DFT results

TiIn [Pmma], same cell size and shape as TiAl | vdW-DF-C09 | average DOS within approximately ±0.2 eV of the Fermi level: 0.949 states/eV per atom | average vF: 2.344 10⁵ m/s
Ti3C [R-3c] | optB88-vdW | average DOS within approximately ±0.2 eV of the Fermi level: 0.892 states/eV per atom
NbRuAl2 [P4/mmm] | DFT-r2SCAN | average DOS within approximately ±0.2 eV of the Fermi level: 0.566 states/eV per atom | average vF: 4.253 10⁵ m/s | direction-averaged Drude plasma frequency: 5.427 eV | in-plane Drude plasma frequency: 5.456 eV | ωp ∥ c: 5.367 eV | orientation-averaged ρλ product: 9.723 10⁻¹⁶ Ω m²
TaNbMo2C2 [P3m1] | DFT-PBEsol | average DOS within approximately ±0.2 eV of the Fermi level: 0.354 states/eV per atom | modulus of rigidity (Hill average): 154.5 GPa | VRH-averaged elastic modulus E: 388.9 GPa | elastic constant C11: 503.2 GPa | elastic constant C12: 131.2 GPa | elastic constant C13: 163.6 GPa